First-principles data

W transport along the symmetric Σ13 (510)[001] tilt grain boundary in bcc Mo
functional: RPBE
remark: the same calculation in r2SCAN missed its lab check; may depend on the cell's width
migration barrier of the W interstitial or interstitialcy (along [1-50]): 3.67 eV